Computed values

Ti-Ru-Rh-Al compound Ti2Ru3RhAl2 in P4/mmm / PET-OMAD-S (machine-learned potential) / formation energy from the elements -0.78 eV/atom
GaB2PAs2 in P3m1 / optB88-vdW / formation energy from the elements 0.03 eV/atom
TiZrMoSi6 (titanium zirconium molybdenum silicide) in P2 / PBEsol / formation energy from the elements -0.62 eV/atom
GeSi2C2 in R3m / PET-OMAD-S (machine-learned potential) / formation energy from the elements 0.21 eV/atom
K2LiBiI6 in Fm-3m / PBEsol / formation energy from the elements -1.13 eV/atom
InSi2N in P63/mmc / MACE-MPA-0 (machine-learned potential) (remark: doubtful: it relaxed to a cell whose proportions differ from the given one's by over 8%) / formation energy from the elements 0.46 eV/atom
Zn5Se2Te3 in I-4m2 / LDA / formation energy from the elements -0.34 eV/atom
In2B2AlP5 in Cm / PBEsol / formation energy from the elements -0.15 eV/atom
MgTiS3 in Cm / r²SCAN+rVV10 (remark: doubtful: it includes the strain energy of another functional's geometry) / formation energy from the elements -1.51 eV/atom
zinc blende PbSe / rev-vdW-DF2 / formation energy from the elements -0.31 eV/atom; vs expt.: PbSe (Fm-3m): formation enthalpy = -0.5332 eV/atom (298 K)
LiBiTi2O6 (lithium bismuth titanium oxide) in P4/mmm / PBEsol (remark: doubtful: it includes the strain energy of another functional's geometry) / formation energy from the elements -2.44 eV/atom
Li2Cr3NbO8 (lithium chromium niobium oxide) in R-3m / PBE (remark: not the ground state) / formation energy from the elements -2.22 eV/atom
Ta-Ir-Co compound Ta2IrCo5 in Amm2 / PBEsol / formation energy from the elements -0.33 eV/atom
HfSn3S8 in R-3m / PBEsol / formation energy from the elements -0.67 eV/atom
Pb2ZnS3 (lead zinc sulfide) in P-3m1 / PBE / formation energy from the elements -0.47 eV/atom
1T-TiSSe in P3m1 / MACE-MPA-0 (machine-learned potential) (remark: doubtful: it includes the strain energy of another functional's geometry) / formation energy from the elements -1.19 eV/atom
SnPbSSe in P4/mmm / PBE / formation energy from the elements -0.48 eV/atom
ScGa2AlO6 (scandium gallium aluminum oxide) in R3 / PBE / formation energy from the elements -2.51 eV/atom
LaYTi2O6 (lanthanum yttrium titanium oxide) in Fm-3m / PBEsol / formation energy from the elements -3.22 eV/atom
GeGaSb3Te7 in P3m1 / rev-vdW-DF2 / formation energy from the elements -0.13 eV/atom
BaGaBO3H2 in P63/m / PBEsol / formation energy from the elements -1.78 eV/atom
L11 NiCu in R-3m / PBEsol / formation energy from the elements 0.01 eV/atom
SiO2 in P6222 / r2SCAN (remark: doubtful: it includes the strain energy of another functional's geometry) / formation energy from the elements -3.05 eV/atom; vs expt.: SiO2 (phase not stated): formation enthalpy = -908.3 kJ/mol (298 K)
Ge4Se3S in P-1 / r2SCAN (remark: doubtful: it includes the strain energy of another functional's geometry) / formation energy from the elements -0.20 eV/atom
Nd2Ru3Fe3Si4 (neodymium ruthenium iron silicide) in P2/m / PET-OMat-S (machine-learned potential) / formation energy from the elements -0.56 eV/atom
Rb2V2CrO7 (rubidium vanadium chromium oxide) in P-421m / PBE+U / formation energy from the elements -2.36 eV/atom
InGaAlN3 in Cc / LDA (remark: doubtful: it includes the strain energy of another functional's geometry) / formation energy from the elements -0.89 eV/atom
LuInScAlO6 in R3 / PBEsol / formation energy from the elements -2.94 eV/atom
orthorhombic KCNS / LAK / formation energy from the elements -0.64 eV/atom; vs expt.: formation enthalpy = -49.8 kcal/mol
AgSbTe2 in P4/mmm / r²SCAN+rVV10 (remark: doubtful: it includes the strain energy of another functional's geometry) / formation energy from the elements -0.04 eV/atom; vs expt.: AgSbTe2 (Fm-3m): formation enthalpy = -44.5 kJ/mol (298 K, EMF)
antiperovskite AlMn3N / PET-OMat-S (machine-learned potential) / formation energy from the elements -0.41 eV/atom
YSc3AlInAs6 in Pmm2 / PBE (remark: doubtful: it includes the strain energy of another functional's geometry) / formation energy from the elements -0.88 eV/atom